DFT results

PdRbTe (C2/m, #12) was studied in HSE06, where its calculated band gap including spin-orbit coupling equals 0.00 eV. GdTa3O9 (P-1) was studied in r2SCAN, where its calculated band gap including spin-orbit coupling equals 3.26 eV. Fe3Co2Ir (Cmmm) was studied in r2SCAN, where its calculated band gap including spin-orbit coupling equals 0.00 eV. Within r2SCAN, In3Ga4Sn4 (Amm2) is found to have a calculated band gap including spin-orbit coupling of 0.00 eV. Within HSE06, In2SnBi2 (C2/m) is found to have a calculated band gap including spin-orbit coupling of 0.00 eV. Al₆Pt₅Sr₃ (Pmmn, #59) was studied in r2SCAN, where its calculated band gap including spin-orbit coupling equals 0.00 eV. Within HSE06, Sb₈Se₃ (R3̄m, #166) is found to have a calculated band gap including spin-orbit coupling of 0.00 eV. Y₃CSb (Cmcm, #63) was studied in r2SCAN, where its calculated band gap including spin-orbit coupling equals 0.00 eV. SnAg₂LaGe (I4mm, #107) was studied in r2SCAN, where its calculated band gap including spin-orbit coupling equals 0.00 eV. Within HSE06, CdAuSb (F4̄3m, #216) is found to have a calculated band gap including spin-orbit coupling of 0.00 eV. Within r2SCAN+rVV10, VSiTe₃ (P1̄, #2) is found to have a calculated band gap including spin-orbit coupling of 0.00 eV. PtNb₂Se₆ (C2/m, #12) was studied in HSE06, where its calculated band gap including spin-orbit coupling equals 0.00 eV. Within HSE06, BaInTe2 (P21/c) is found to have a calculated band gap including spin-orbit coupling of 0.00 eV. Within r2SCAN, Co₄ScSb₂ (P4₂/mnm, #136) is found to have a calculated band gap including spin-orbit coupling of 0.00 eV. Ti₄PuCa₃O₁₂ (Pm, #6) was studied in r2SCAN+U, where its calculated band gap including spin-orbit coupling equals 0.00 eV. Within r2SCAN+rVV10, Tl3MnPu2Se6 (C2/m) is found to have a calculated band gap including spin-orbit coupling of 0.00 eV. Within r2SCAN+rVV10, AgIn3Bi (P21/m) is found to have a calculated band gap including spin-orbit coupling of 0.00 eV. GaPt₅Sb (P4/mmm, #123) was studied in HSE06, where its calculated band gap including spin-orbit coupling equals 0.00 eV. Within r2SCAN, Ta₃Zr₂Ge₄ (P2₁/c, #14) is found to have a calculated band gap including spin-orbit coupling of 0.00 eV. Within r2SCAN, Bi₃O₁₀P₂ (P1̄, #2) is found to have a calculated band gap including spin-orbit coupling of 0.00 eV. Within r2SCAN, Sc6PtZn5 (Cmmm) is found to have a calculated band gap including spin-orbit coupling of 0.00 eV. Pt₂Ni₂Nb (C2/c, #15) was studied in r2SCAN, where its calculated band gap including spin-orbit coupling equals 0.00 eV. Within r2SCAN, SnInNi₃Se₂ (R3̄m, #166) is found to have a calculated band gap including spin-orbit coupling of 0.00 eV. Within r2SCAN, Ir₃W (Pmmn, #59) is found to have a calculated band gap including spin-orbit coupling of 0.00 eV. Within r2SCAN, Al₂Hf₃N (P4₁32, #213) is found to have a calculated band gap including spin-orbit coupling of 0.00 eV. Ga₅ZnIr₆ (Immm, #71) was studied in r2SCAN, where its calculated band gap including spin-orbit coupling equals 0.00 eV. Within r2SCAN, HfMg (R3̄m, #166) is found to have a calculated band gap including spin-orbit coupling of 0.00 eV. Within r2SCAN, Ga₂AuPdCa (I4̄m2, #119) is found to have a calculated band gap including spin-orbit coupling of 0.00 eV. BiCuYb (P6₃/mmc, #194) was studied in HSE06, where its calculated band gap including spin-orbit coupling equals 0.00 eV. Sn2AsSe (I41/amd) was studied in r2SCAN+rVV10, where its calculated band gap including spin-orbit coupling equals 0.00 eV. Within r2SCAN, CoIrGaAl (P4mm) is found to have a calculated band gap including spin-orbit coupling of 0.00 eV. Within HSE06, CaSnSe2 (P4/mmm) is found to have a calculated band gap including spin-orbit coupling of 0.12 eV.